1. wurtzite zinc(II) selenide, uniaxial strain ∥ [0001]: +1%, transverse dimensions constant: DFT (PBEsol) lowest q = 0 optical phonon frequency ν<sub>opt</sub> (minus sign if imaginary) 52.53 cm⁻¹
2. BaSnTi<sub>2</sub>O<sub>6</sub> (barium tin titanium oxide) (No. 38): WC electron band mass 1.00 m_e